Computed values

At the r²SCAN level, ScNbNi6 intermetallic [No. 25] shows a colour CIELAB (L*) of 81, a colour CIELAB (a*) of -1, a colour CIELAB (b*) of 2 and a colour CIELAB (C*) of 2. According to r²SCAN, Ca4ScSn3 [I4/mcm] has a colour CIELAB (L*) of 75, a colour CIELAB (a*) of -3, a colour CIELAB (b*) of 2 and a colour CIELAB (C*) of 4. According to r²SCAN, Mg2HfFeRh4 intermetallic [No. 123] has a colour CIELAB (L*) of 78, a colour CIELAB (a*) of 0.00, a colour CIELAB (b*) of -2 and a colour CIELAB (C*) of 2. According to r²SCAN, SrMgAgZn intermetallic [No. 160] has a colour CIELAB (L*) of 85, a colour CIELAB (a*) of -5, a colour CIELAB (b*) of 17 and a colour CIELAB (C*) of 17. According to r2SCAN+U, NaWO3 [Pm-3m] has a colour CIELAB (L*) of 85, a colour CIELAB (a*) of -10, a colour CIELAB (b*) of 67 and a colour CIELAB (C*) of 68. At the r²SCAN level, MnGa2 intermetallic [No. 123] shows a colour CIELAB (L*) of 72, a colour CIELAB (a*) of -1, a colour CIELAB (b*) of -7 and a colour CIELAB (C*) of 7. According to r²SCAN, Y6InAl2 intermetallic [No. 71] has a colour CIELAB (L*) of 76, a colour CIELAB (a*) of 3, a colour CIELAB (b*) of 5 and a colour CIELAB (C*) of 6. At the r²SCAN level, Nb3Sb2S6 [No. 193] shows a colour CIELAB (L*) of 68, a colour CIELAB (a*) of 4, a colour CIELAB (b*) of 0.00 and a colour CIELAB (C*) of 4. At the r²SCAN level, NbMo5 intermetallic [No. 12] shows a colour CIELAB (L*) of 82, a colour CIELAB (a*) of 0.00, a colour CIELAB (b*) of -1 and a colour CIELAB (C*) of 1. At the r²SCAN level, Mg4NiPt5 intermetallic [No. 123] shows a colour CIELAB (L*) of 82, a colour CIELAB (a*) of 2, a colour CIELAB (b*) of 4 and a colour CIELAB (C*) of 4. At the r²SCAN level, LaAg3Ga intermetallic [No. 63] shows a colour CIELAB (L*) of 83, a colour CIELAB (a*) of -3, a colour CIELAB (b*) of 15 and a colour CIELAB (C*) of 15. According to r²SCAN, MoFe2Pt intermetallic [No. 119] has a colour CIELAB (L*) of 81, a colour CIELAB (a*) of 1, a colour CIELAB (b*) of -2 and a colour CIELAB (C*) of 3.